Compound; Theory; Remark; Minimum Ta–Ta separation [Å]
the Σ67 (776)[1-10] symmetric tilt grain boundary in bcc Ta; r2SCAN; may depend on the cell's size; 2.55